Calculations on Ta2NbC3 [P-3m1] with DFT (PBE) yield a mean density of states in a window of roughly ±0.4 eV centred on EF of 0.321 states/eV per atom.
Calculations on zinc-blende SiGe [F-43m] with DFT (PBEsol) yield a GH of 57.40 GPa, a Hill Young's modulus EH of 139.3 GPa, a ν_VRH of 0.213, a longitudinal acoustic velocity (polycrystalline average) of 6.324 km s⁻¹, a S-wave velocity of the polycrystalline material of 3.819 km s⁻¹ and a θD^el of 453.8 K.
Calculations on orthorhombic Fe3Co [Cmmm] with DFT (PBEsol) yield a mean density of states in a window of roughly ±0.2 eV centred on EF of 0.887 states/eV per atom, a ⟨vF⟩ of 3.187 10⁵ m/s, a spin polarization P close to the Fermi level of -5.90 % and a maximum atom-resolved spin moment of 2.400 μ_B.
With DFT (PBEsol), we obtain for the (100) surface plane of monoclinic FeCo4 [C2/m] (7.1 Å slab) a mean nearest-neighbor separation of 2.383 Å, a separation of the film's two opposite outermost atomic planes of 6.147 Å and a shortest interatomic distance d_min of 2.371 Å.